Within r²SCAN, Ba2Ga3InPt4 in P-4m2, #115 is found to have a mean Bader charge (Ba) of 1.31 e, a mean Bader charge (Pt) of -1.15 e, a mean Bader charge (In) of 0.56 e and a mean Bader charge (Ga) of 0.47 e. Within r²SCAN, LiMg4Fe2H13 in P63/mmc is found to have a mean Bader charge (Li) of 0.90 e, a mean Bader charge (Mg) of 1.69 e, a mean Bader charge (Fe) of 0.06 e and a mean Bader charge (H) of -0.60 e. wolframite-type manganese(II) molybdate was studied in r2SCAN+U, where its mean Bader charge (Mn) equals 1.65 e, its mean Bader charge (Mo) equals 2.87 e and its mean Bader charge (O) equals -1.13 e. Within r²SCAN, Al3NiZr2 in R-3m, #166 is found to have a mean Bader charge (Zr) of 1.11 e, a mean Bader charge (Ni) of -1.99 e and a mean Bader charge (Al) of -0.07 e. Within r²SCAN, H6IrNd in R-3m, #166 is found to have a mean Bader charge (Nd) of 2.07 e, a mean Bader charge (Ir) of -0.02 e and a mean Bader charge (H) of -0.34 e. Within r²SCAN, Ba3Nb2O9Sc in P-3m1, #164 is found to have a mean Bader charge (Ba) of 1.57 e, a mean Bader charge (Sc) of 2.05 e, a mean Bader charge (Nb) of 2.67 e and a mean Bader charge (O) of -1.35 e. Ac2CeCs2S6 in C2/m, #12 was studied in r2SCAN+rVV10, where its mean Bader charge (Cs) equals 0.82 e, its mean Bader charge (Ce) equals 1.99 e, its mean Bader charge (Ac) equals 2.07 e and its mean Bader charge (S) equals -1.29 e. Within r2SCAN+rVV10, AgBi4Pt3Sr2 in P-4m2, #115 is found to have a mean Bader charge (Sr) of 1.45 e, a mean Bader charge (Pt) of -1.11 e, a mean Bader charge (Ag) of -0.22 e and a mean Bader charge (Bi) of 0.16 e.